Computed values

HgMg3Se4 [P-43m] was studied in mBJ, where its effective mass of electrons equals 0.23 m₀. Hg3ZnSe4 [I-42m] was studied in HISS, where its effective mass of electrons equals 0.06 m₀. Pb3Se4Sn2Te [R3m] was studied in hybrid DFT (HSE06), where its effective mass of electrons equals 0.15 m₀. Within TASK, Ga4SeTe3 [P3m1] (remark: doubtful) is found to have an effective mass of electrons of 0.22 m₀. MgO2Sr [P4/nmm] was studied in DFT (r2SCAN), where its effective mass of electrons equals 0.56 m₀. Within DFT (PBEsol), GaN5Sc4 [I4/m] (remark: doubtful) is found to have an effective mass of electrons of 0.34 m₀. As2Ca2Cd2PSbSr2 [Cm] was studied in vdW-DF-cx, where its effective mass of electrons equals 0.12 m₀. Within TPSS, AuLaOS [Cmme] (remark: doubtful) is found to have an effective mass of electrons of 0.31 m₀. HgMgN2Sr [I4mm] was studied in HSE12s, where its effective mass of electrons equals 0.56 m₀. BeLi2SnTe4 [I-4] was studied in PBEsol+SOC, where its effective mass of electrons equals 0.48 m₀. Within DFT (PBEsol), Cs2GeHgSe4 [I-42m] is found to have an effective mass of electrons of 0.47 m₀. Cs2KRbCa4Sb4 [I4mm] was studied in DFT (r2SCAN), where its effective mass of electrons equals 0.64 m₀.